Calculated properties

[MS-B86bl] LaAuAgGe2 (No. 119): mean density of states in a window of roughly ±0.2 eV centred on EF = 0.268 states/eV per atom
[r²SCAN+rVV10] RuO2(100) surface (No. 12), 20.7 Å film: mean density of states in a window of roughly ±0.2 eV centred on EF = 0.546 states/eV per atom
[HSE06 hybrid DFT] Co3PdNi2(101) surface (No. 123), 7.3 Å film: mean density of states in a window of roughly ±0.2 eV centred on EF = 0.318 states/eV per atom, spin polarization near the Fermi level = -31.25 %, maximum spin magnetic moment on a single atom = 2.241 Bohr magnetons
[HSE06 hybrid DFT] PuMn2Si2 (No. 139): mean density of states in a window of roughly ±0.2 eV centred on EF = 0.386 states/eV per atom, spin polarization near the Fermi level = -6.13 %, maximum spin magnetic moment on a single atom = 4.687 Bohr magnetons
[AM05] PtSeTe (P21/m), (010) surface, 7.8 Å film (remark: doubtful): mean density of states in a window of roughly ±0.2 eV centred on EF = 0.586 states/eV per atom
[HSE06 hybrid DFT] Zr2TiN (No. 71): mean density of states in a window of roughly ±0.2 eV centred on EF = 0.375 states/eV per atom, average Fermi velocity = 4.586 10⁵ m/s
[optPBE-vdW] CaRuO3, (001) film, about 8 Å thick, with Se for the outermost O: mean density of states in a window of roughly ±0.2 eV centred on EF = 0.661 states/eV per atom, spin polarization near the Fermi level = -1.61 %, maximum spin magnetic moment on a single atom = 0.419 Bohr magnetons
[HSE06 hybrid DFT] Y2ZnIn, (110) surface slab, about 8 Å thick, with Cd for the outermost In (remark: doubtful): mean density of states in a window of roughly ±0.2 eV centred on EF = 0.680 states/eV per atom